Simulation summary

| compound | symmetry | method | bulk modulus B [GPa] |
|---|---|---|---|
| SnAuTi4C2 | P-6m2 | DFT (PBEsol) | 162 |
| RbCsCaH4 | I4mm | PET-MAD-S 1.6 (machine-learned potential) | 17 |
| ordered MgZn0.25Cd0.75Al | P-43m | PET-OMAD-S (machine-learned potential) | 52 |
| CaNa2SbH | P4/mmm | PET-MAD-S 1.6 (machine-learned potential) | 31 |
| PdC2 | Pa-3 | DFT (PBEsol) | 213 |
| RuCoMo4Nb6 | I4/mmm | PET-OMat-S (machine-learned potential) | 208 |
| Zn7S2Se3Te2 | R3m | PET-MAD-S 1.6+D3(BJ) (machine-learned potential) | 62 |
| MgCaTe2 | R-3m | DFT (r2SCAN) | 45 |